* Janus PtSSe, nanosheet, 2-layer: PBE+D3(BJ) (remark: doubtful) ionisation energy 4.62 eV
* TiHfO₄ (C2/m, #12), (0 0 1) slab, 14.5-Å-thick slab: PBEsol ionisation energy 6.89 eV
* MgCdCl2Br2 (Cm), sheet, 1 layer: PBE+D3(BJ) ionisation energy 7.27 eV
* 4H-Ge (P6₃/mmc, #194), (0001) slab, H-terminated 6.6 Å slab: PBE ionisation energy 4.58 eV
* BiSbSe₃ (Pnma, #62), (1 0 0) slab, 17.4-Å-thick slab: HSE06 ionisation energy 5.74 eV
* GeBi₂Te₄, nanosheet: r2SCAN (remark: doubtful) ionisation energy 4.76 eV
* CdMg₄S₅ (I-4m2, #119), (1 0 0) slab, 6.0-Å-thick slab: PW91 ionisation energy 5.77 eV
* Hf2ZrSeS5, neutral Hf-on-Zr antisite in a sheet, 36-atom cell: PBE ionisation energy 6.38 eV
* Zr₄HfO₁₀ (I4/m, #87), (1 0 0) slab, 8.0-Å-thick slab: PBE ionisation energy 4.09 eV
* ZnCdSSe (R3m, #160), (11-20) slab, 10.0-Å-thick slab: PBE ionisation energy 5.73 eV
* rutile GeO₂ (P4₂/mnm, #136), (1 0 1) slab, 9.6-Å-thick slab: LDA ionisation energy 7.80 eV
* HgZnSTe (P3m1, #156), (11-20) slab, 8.6-Å-thick slab: HSE06+D3(BJ) ionisation energy 6.08 eV